Computed values

According to DFT-r2SCAN, K2AuPO4 [P21/m] (at 300 K) has a lattice thermal conductivity (a) of 0.87 W/(m K), a lattice thermal conductivity (b) of 1.4 W/(m K) and a lattice thermal conductivity (c) of 1.3 W/(m K).
At the DFT-r2SCAN level, Ca4YO(BO3)3 [Cm] (at 300 K) shows a lattice thermal conductivity of 2.0 W/(m K), an isotopically pure lattice thermal conductivity of 2.0 W/(m K), a lattice thermal conductivity in 100 nm grains of 1.8 W/(m K), a lattice thermal diffusivity of 0.85 mm²/s and a heat capacity weighted anharmonic linewidth percent of frequency of 4.3. When it is measured, the thermal conductivity is 3.01 W/(m K) (single crystal, along Z, 293 K, along dielectric axis Z).
According to r2SCAN+U, CrVMoO7 [P-1] (at 600 K) has a lattice thermal conductivity of 1.9 W/(m K), an isotopically pure lattice thermal conductivity of 1.9 W/(m K), a lattice thermal conductivity in 100 nm grains of 1.8 W/(m K), a lattice thermal diffusivity of 0.73 mm²/s and a heat capacity weighted anharmonic linewidth percent of frequency of 4.1.
According to DFT-r2SCAN, Sm2Zn(SO4)2(TeO3)2 [P-1] (at 300 K) has a lattice thermal conductivity of 2.1 W/(m K), an isotopically pure lattice thermal conductivity of 2.1 W/(m K), a lattice thermal conductivity in 100 nm grains of 1.7 W/(m K), a lattice thermal diffusivity of 1.0 mm²/s and a heat capacity weighted anharmonic linewidth percent of frequency of 2.5.
At the DFT-r2SCAN level, Na2Ca2(CO3)3 [Amm2] (at 300 K) shows a lattice thermal conductivity of 1.9 W/(m K), an isotopically pure lattice thermal conductivity of 1.9 W/(m K), a lattice thermal conductivity in 100 nm grains of 1.7 W/(m K) and a heat capacity weighted anharmonic linewidth percent of frequency of 3.3.
According to DFT-r2SCAN, CuV2O6 [C2/c] (at 300 K) has a lattice thermal conductivity of 3.1 W/(m K), an isotopically pure lattice thermal conductivity of 3.1 W/(m K), a lattice thermal conductivity in 100 nm grains of 2.7 W/(m K), a lattice thermal diffusivity of 1.3 mm²/s and a heat capacity weighted anharmonic linewidth percent of frequency of 3.0.
At the DFT-r2SCAN level, Sr2(CN2)F2 [P-3m1] (at 300 K) shows a lattice thermal conductivity of 7.1 W/(m K), an isotopically pure lattice thermal conductivity of 7.1 W/(m K), a lattice thermal conductivity in 100 nm grains of 5.1 W/(m K), a lattice thermal diffusivity of 3.7 mm²/s and a heat capacity weighted anharmonic linewidth percent of frequency of 2.2.
At the r2SCAN+U level, Sr2Co(BO3)2 [C2/m] (at 300 K) shows a lattice thermal conductivity of 3.4 W/(m K), an isotopically pure lattice thermal conductivity of 3.5 W/(m K), a lattice thermal conductivity in 100 nm grains of 2.8 W/(m K), a lattice thermal diffusivity of 1.4 mm²/s, a heat capacity weighted anharmonic linewidth percent of frequency of 2.5 and a cubic forces at classical thermal displacements percent of harmonic of 14.